Calculated properties

Crystal  Space group  measured  Theory  Remark  Result
Mo2Sr3O9  R-3c  -  HSE06 hybrid DFT  -  calculated smallest valence-to-conduction band separation at the same k-point 4.27 eV
RbIn3O5  Pnma  -  HSE06 hybrid DFT  -  calculated smallest valence-to-conduction band separation at the same k-point 3.01 eV; calculated SOC-corrected band gap 3.01 eV
PbTl2O4  Pnma  -  HSE06 hybrid DFT  -  calculated smallest valence-to-conduction band separation at the same k-point 2.25 eV
Ti3GeO8  Cmmm  -  r²SCAN+rVV10  -  calculated smallest valence-to-conduction band separation at the same k-point 1.95 eV
Nb2Ba2TeO10  Pbca  -  r²SCANh  -  calculated smallest valence-to-conduction band separation at the same k-point 4.89 eV; calculated SOC-corrected band gap 4.86 eV; volumetric mass density 5.53 g/cm3; energy relative to competing phases -35 meV/atom
Al2CuAgTe2Se2  C2  -  HSE06 hybrid DFT  -  calculated smallest valence-to-conduction band separation at the same k-point 1.90 eV
InSe3  P1  -  HSE06+D3  -  calculated smallest valence-to-conduction band separation at the same k-point 1.56 eV; calculated SOC-corrected band gap 1.37 eV; volumetric mass density 5.32 g/cm3; energy relative to competing phases 61 meV/atom
CuGa3As2Te2  P-4m2  -  HSE06 hybrid DFT  -  calculated smallest valence-to-conduction band separation at the same k-point 0.86 eV; calculated SOC-corrected band gap 0.68 eV
orthorhombic TiY2O5  Pnma  -  HSE06 hybrid DFT  -  calculated smallest valence-to-conduction band separation at the same k-point 5.39 eV; calculated SOC-corrected band gap 5.25 eV; volumetric mass density 4.76 g/cm3; energy relative to competing phases -29 meV/atom
InCdAgS3  Cm  -  HSE06 hybrid DFT  -  calculated smallest valence-to-conduction band separation at the same k-point 1.26 eV
HfW2O8 (hafnium tungstate)  C2/c  -  HSE06 hybrid DFT  -  calculated smallest valence-to-conduction band separation at the same k-point 4.73 eV; calculated SOC-corrected band gap 4.65 eV
ScLaGe2O7  C2  -  HSE06 hybrid DFT  -  calculated smallest valence-to-conduction band separation at the same k-point 5.77 eV; calculated SOC-corrected band gap 5.77 eV
NiMgGe2O6  C2/c  -  r²SCAN+U  -  calculated smallest valence-to-conduction band separation at the same k-point 3.03 eV
Na2O2 (sodium peroxide)  P-62m  density 2.6 g/cm³ (hexagonal)  r²SCAN0  -  calculated smallest valence-to-conduction band separation at the same k-point 5.68 eV; volumetric mass density 2.73 g/cm3; energy relative to competing phases -85 meV/atom
cubic Sn2K2O3  -  -  HSE06 hybrid DFT  -  calculated smallest valence-to-conduction band separation at the same k-point 1.79 eV
SmKO2  R-3m  -  HSE06 hybrid DFT  4f levels left out  calculated smallest valence-to-conduction band separation at the same k-point 5.42 eV; calculated SOC-corrected band gap 5.23 eV